Simulation summary

1. rhombohedral ordered Mg0.5Cd0.5Se (R3m): DFT-r2SCAN Frohlich binding (hole) 40 meV, Frohlich binding (electron) 18 meV
2. monoclinic Al3 N4 Y1 (Cm): DFT-r2SCAN Frohlich binding (hole) 240 meV, Frohlich binding (electron) 62 meV
3. zinc-blende GaN (F-43m): DFT-r2SCAN Frohlich binding (hole) 87 meV, Frohlich binding (electron) 38 meV
4. monoclinic K1 Nd1 O3 Pd1 (C2/m): DFT-r2SCAN Frohlich binding (hole) 243 meV, Frohlich binding (electron) 109 meV
5. monoclinic Ca1 Sc2 Se4 (P2/m): DFT-r2SCAN Frohlich binding (hole) 40 meV, Frohlich binding (electron) 43 meV
6. tetragonal Ag2 S4 Sn1 Zn1 (I-42m): DFT-r2SCAN Frohlich binding (hole) 25 meV, Frohlich binding (electron) 11 meV
7. orthorhombic Ag1 Cu2 P1 S4 (Pmn2_1): DFT-r2SCAN Frohlich binding (hole) 15 meV, Frohlich binding (electron) 9 meV
8. tetragonal YOF: DFT-r2SCAN Frohlich binding (hole) 344 meV, Frohlich binding (electron) 163 meV
9. rock-salt CaS: DFT-r2SCAN Frohlich binding (hole) 83 meV, Frohlich binding (electron) 67 meV
10. orthorhombic In1 N4 P1 Zn2 (Pmn2_1): DFT-r2SCAN Frohlich binding (hole) 116 meV, Frohlich binding (electron) 50 meV
11. triclinic Fe1 P4 Si4 (P1): DFT-r2SCAN Frohlich binding (hole) 16 meV, Frohlich binding (electron) 8 meV
12. MgB4 (Pnma): DFT-r2SCAN Frohlich binding (hole) 18 meV, Frohlich binding (electron) 26 meV
13. tetragonal Cu1 Ga1 Se4 Si1 (I-4): DFT-r2SCAN Frohlich binding (hole) 18 meV, Frohlich binding (electron) 10 meV
14. cubic Cu2 O1 (Pn-3m): DFT-r2SCAN Frohlich binding (hole) 11 meV, Frohlich binding (electron) 10 meV
15. 4H-ZnS: DFT-r2SCAN Frohlich binding (hole) 48 meV, Frohlich binding (electron) 22 meV
16. ZrSiO4 (I41/amd): DFT-r2SCAN Frohlich binding (hole) 321 meV, Frohlich binding (electron) 385 meV
17. Pb3ZrTi2O9 (Cm): DFT-r2SCAN Frohlich binding (hole) 113 meV, Frohlich binding (electron) 162 meV
18. chalcopyrite MgGeAs2: DFT-r2SCAN Frohlich binding (hole) 7 meV, Frohlich binding (electron) 4 meV
19. monoclinic I6 Na2 Ti1 (P2_1/c): DFT-r2SCAN Frohlich binding (hole) 52 meV, Frohlich binding (electron) 64 meV
20. rhombohedral Bi1 In1 Se2 (R3m): DFT-r2SCAN Frohlich binding (hole) 10 meV, Frohlich binding (electron) 10 meV
21. cubic CdS (F-43m): DFT-r2SCAN Frohlich binding (hole) 45 meV, Frohlich binding (electron) 20 meV
22. monoclinic ordered Mg0.25Zn0.75O (Cm): DFT-r2SCAN Frohlich binding (hole) 200 meV, Frohlich binding (electron) 68 meV
23. α-P3N5 (C2/c): DFT-r2SCAN Frohlich binding (hole) 181 meV, Frohlich binding (electron) 197 meV
24. tetragonal Al2 Ge1 Mg1 N4 (I-42m): DFT-r2SCAN Frohlich binding (hole) 198 meV, Frohlich binding (electron) 71 meV